Computed values

At the harmonic transition-state theory on optB88-vdW//rev-vdW-DF2 level, the reaction Al(N(CH3)2)(EtCp)* → Al(N(CH3)2)* + (EtCp)* on Al-terminated NiAl(100) (remark: the same calculation in rev-vdW-DF2 missed its lab check on barriers; the barrier may be far too high, as the top wasn't joined to the reactant; no saddle, as the path falls straight to the products) shows a log10 of the backward rate constant in s⁻¹ (300 °C, per site at unit coverages) of 1.9.

According to PBEsol, the band of the O-H stretch of OH bonded to Ga (one mode per cell) at the reacting site before the step O-H* + O-SiH3* → (O)2SiH2* + H2 (earlier: SiH3(NiPr2) binds at O-H and loses NiPr2 as HNiPr2) on amorphous InGaZnO4 with 6.9 OH per nm² (1.2 nm² cell) (remark: not checked against measurements; one small patch, and a learned potential made the glass) has an infrared intensity (per cell, field normal to the surface) of 4.3 km/mol.

At the transition-state theory with Eckart tunneling on ωB97M-V//ωB97X-D3(BJ) level, the gas-phase oxidative addition TaHCp2 + NH3 → TaH2(NH2)Cp2 (remark: this method missed its lab check on rates; needs a change of spin, so may be far slower; another path, which needs no crossing of spins, may set the rate; may be far slower at low pressure; strong spin-orbit coupling is left out) shows a log10 of the reaction probability per collision (100 °C, singlet path, high-pressure limit) of -9.7, a log10 of the reaction probability per collision (200 °C, singlet path, high-pressure limit) of -8.7, a log10 of the reaction probability per collision (300 °C, singlet path, high-pressure limit) of -8.0 and a log10 of the reaction probability per collision (400 °C, singlet path, high-pressure limit) of -7.5.

At the r²SCAN+rVV10 level, a shorted capacitor of tetragonal (P42/nmc) HfO2 (100) between O-ended RuO2(100) electrodes (8 cation planes thick, clamped to the polar phase's lattice, pseudocubic indices, fourfold axis in the plane along the polar phase's long axis, rutile RuO2 strained to fit the film, abrupt single-domain model, at the wider of its two interfaces) (remark: not checked against measurements; the film's middle turned polar; an electrode reconstructed; the film reconstructed here) shows an areal density of contacts from the film's O to the electrode's Ru of 7.6 per nm², a shortest length of contacts from the film's O to the electrode's Ru of 1.95 Å, a mean length of contacts from the film's O to the electrode's Ru of 1.98 Å, an areal density of contacts from the film's Hf to the electrode's O of 10.2 per nm², a shortest length of contacts from the film's Hf to the electrode's O of 2.02 Å and a mean length of contacts from the film's Hf to the electrode's O of 2.24 Å.

According to DD-PBE0, the Cl-for-O substitution in amorphous Ga-Zn oxide with 5 Ga to every 1 Zn (mean of the values at the individual sites) (remark: a learned potential made the glass; not checked against measurements) has a transition level below conduction band (+1/-1) of 0.52 eV.

At the r²SCAN+rVV10 level, the band of the rock of CH3 bonded to N (mixed with the antisymmetric N-C stretch of CH3 bonded to N; the 4th highest in wavenumber of 4 such; one mode per cell) at the reacting site after the step SiMe3(NMe2) → SiMe3* + NMe2* on bare Mo(110) (1.1 nm² cell) (remark: such values missed their lab check in r2SCAN+rVV10; the product may have lower forms) shows a harmonic wavenumber of 1024 cm-1 and a harmonic wavenumber with D in place of H of 796 cm-1.

According to r²SCAN+rVV10, a vacant O site at the 180° domain wall lying in the (010) plane of the polar o-phase (Pca2₁) of Hf0.5Zr0.5O2 (with the tetragonal pattern kept and the polar layers in register, cations ordered in planes that alternate along c, at -1% biaxial strain across the polar axis, charge 0, defect at (0.25, 0.75, 0.25) of the non-polar parent's cell, 3-fold O site, one defect per 53 Å² of wall) (remark: not checked against measurements; the wall slides freely from some places; the wall is held partway through a step, so it depends on the defects' spacing) has a binding energy to the wall (positive if they attract) of 0.131 eV.

At the rev-vdW-DF2 level, an ordered monolayer of the aminosilane C16H37NSi (O-H* + R-SiMe2(NMe2) → O-SiMe2R* + HNMe2, R = dodecyl) on Si(111), with one OH on each top Si atom (remark: not checked against measurements; a small difference, which magnifies errors; at one density or more, includes a rearrangement of the surface) shows a reaction energy per added molecule (on going from 2.61 to 3.13 per nm², negative if favourable) of 0.2 eV.

According to r²SCAN+rVV10, the reaction Si-C + CH3OH → Si-OCH3 + H-C of one molecule with one Si-C bond in hydrogen-free a-SiOC containing 9 at.% carbon (Si42C10O64 cell) (for a representative 1.93 Å bond between the Si under attack (bound to 2 O, 2 C) and the leaving-group C (bound to 4 Si, at 109°, 113° and 117° to the bond)) (remark: barely checked against measurements; the glass is a bond-switching model; probably about 0.2 eV too low, to judge by coupled cluster on molecules) has a transition-state energy (relative to the free gas and the empty glass) of 3.17 eV.

At the HISS level, an O vacancy in amorphous In-W oxide (In:W = 14:1) (18 sampled sites that can trap electrons, Fermi level at the conduction band minimum) (remark: a learned potential made the glass; not checked against measurements; single trapped electrons weren't searched, and may be lower in hybrids) shows a share of sites whose stable charge is +2 of 67 % and a share of sites whose stable charge is 0 of 33 %.

At the rev-vdW-DF2//r²SCAN+rVV10 level, the etch step (*N)2SiF2 + COF2(g) → (*N)SiF3 + *N(COF) (COF2 breaking the Si-N back bond; once the site has reacted with 1 HF; the site also has a dative bond to *NH2) on (0001) face of beta-Si3N4 bearing 6.0 fluorine atoms and 6.0 NH groups per square nanometer (A_cell = 1.50 nm²) (remark: not checked against measurements) shows an adsorption energy before reaction (negative if bound) of -0.22 eV and a reaction energy (from the separated reactants to the product) of 0.35 eV.

According to HSE06 ΔSCF, an O atom (bonded to 1 O at 1.44 Å, 2 Hf at 2.25 to 2.37 Å and 1 La at 2.47 Å; bonded to the added La; 2.4 Å into the amorphous HfO2 from the interface) at an O vacancy with 2 La in place of 2 Hf beside it (charge +2; 1.5 Å into the amorphous HfO2 from the interface) in a stack of a-HfO2/a-In2O3 stack (remark: atoms' shifts narrowly missed their lab check; one small model of the interface; includes a wider rearrangement of the stack) has a core-level O 1s binding-energy shift (relative to the same atom without the defect) of 3.10 eV.